Calculated properties

Crystal  Symmetry  Case  Method  Remark  Result
Hg2 Mg1 S3  P3m1  -  DFT (PBEsol)  -  shear modulus (Hill average) 16.10 GPa; Young's modulus (Hill average) 44.26 GPa; elastic constant C11 82.58 GPa; elastic constant C12 51.76 GPa; elastic constant C13 43.53 GPa; elastic constant C33 86.98 GPa
Rh3 V1  Pm-3m  -2.4% axial strain in the [001] direction  MS1  -  density of states within about 0.2 eV of the Fermi level 0.482 states/eV per atom; mean Fermi velocity 5.292 10⁵ m/s; energy relative to the unstrained cell 8.678 meV/atom; uniaxial stress, positive in tension -7.951 GPa
Cd2 K2 S1 Te2  C2/m  -  PET-OMAD-S (machine-learned potential)  -  formation energy -0.77 eV per atom
Ca6 Se1 Te5  C2/m  -  hybrid DFT (HSE06)  -  computed band gap 2.38 eV
Hf1 Os4 Pt1  F-43m  -  hybrid DFT (HSE06)  without LO-TO splitting  highest zone-center phonon 242 cm⁻¹
Co2 Nb1 Si2  I4/mmm  -  DFT (r2SCAN)  -  volume 12.6 Å³ per atom
Al2 Se1 Si1  I-42d  -  DFT (PBEsol)  -  formation energy -0.26 eV per atom
Mg2Pd3Sn  P-3m1  -  DFT (r2SCAN)  -  resistivity from phonons at 300 K (in the basal plane) 8.644 μΩ cm; resistivity from phonons at 300 K (along c) 8.217 μΩ cm; electron-phonon coupling constant λ 0.337; electrons' mean free path at 300 K 13.24 nm
B1 Pd2  Pnnm  (100) biaxial strain, ε = -3.6%  DFT (PBEsol)  -  lowest optical phonon at the zone centre (negative if imaginary) 95.55 cm⁻¹
Ge2 Si2 Ti1 V1  C2  -  DFT (PBEsol)  -  volume 14.0 Å³ per atom
RhCu2Ga  P4/mmm  -  DFT-LDA  -  formation energy -0.33 eV per atom
Ag3 Bi1 K3 P1  R3m  -  SevenNet-0 (machine-learned potential)  -  transverse speed of sound in a polycrystal 1.157 km/s; elastic Debye temperature 122.8 K
strontium carbide  C2/m  -  vdW-DF3-opt1  -  lowest optical phonon at the zone centre (negative if imaginary) 61.87 cm⁻¹
platinum diselenide  R-3m  -  optB88-vdW  -  computed smallest direct gap 0.664 eV
Ni2 Ti1  Fd-3m  -  WC  -  formation energy -0.38 eV per atom
In5GaP2Bi4  C2  -  DFT (r2SCAN)  without LO-TO splitting  highest zone-center phonon 296 cm⁻¹